Au<sub>4</sub>B (No. 166), under biaxial strain of -0.8% in the (0001) plane by PBEsol -> DOS within ~0.2 eV of E<sub>F</sub> 0.340 states/eV per atom, strain energy 1.054 meV atom⁻¹, average in-plane stress (tensile positive) -1.255 GPa
SrCa<sub>2</sub>Sn<sub>4</sub> (No. 71) by r2SCAN -> softest optical mode frequency at q = 0 (negative if unstable) 31.20 cm⁻¹
Pd<sub>2</sub>Cu<sub>2</sub>Sn (No. 12) by r2SCAN -> enthalpy of formation -0.2 eV/atom
ZrIrGa<sub>5</sub> (No. 123), under biaxial strain of +2% in the (001) plane by MACE-MPA-0 (machine-learned potential) -> strain energy 6.652 meV atom⁻¹, average in-plane stress (tensile positive) 2.967 GPa